First-principles data

Mg₂CuAlS₄ (space group I4̄2m) / r2SCAN-L / cell volume per atom 20.3 Å^3/atom
LiBi4Ta3O14 (space group C2/c) / DFT-PBEsol / cell volume per atom 13.4 Å^3/atom
Co₂Pt₂Cu₃ (space group R3m) / EAM (force field) / cell volume per atom 12.3 Å^3/atom
Ti₂TaMo (space group P4/mmm) / MACE-MPA-0 (machine-learned potential) / cell volume per atom 16.7 Å^3/atom
AlMnPd6 (space group P4/mmm) / OFR2 / cell volume per atom 14.3 Å^3/atom
CdRhCl₆ (space group R3̄) / SevenNet-0 (machine-learned potential) / cell volume per atom 24.1 Å^3/atom
Hf₄TaN₄ (space group I4/m) / PET-MAD-S 1.6 (machine-learned potential) / cell volume per atom 12.5 Å^3/atom
MnRu (space group Pm3̄m) / PET-OMat-S (machine-learned potential) / cell volume per atom 13.4 Å^3/atom
Ni5Al6 (space group Immm) / MACE-MPA-0 (machine-learned potential) / cell volume per atom 12.8 Å^3/atom
Sn₄GeSi₃ (space group Cm) / DFT-r2SCAN / cell volume per atom 27.5 Å^3/atom
Eu₂CuH₆ (space group P3̄m1) / DFT-r2SCAN / cell volume per atom 10.1 Å^3/atom
Ta3WB4 (space group Cm), Cm order / DFT-r2SCAN / cell volume per atom 11.0 Å^3/atom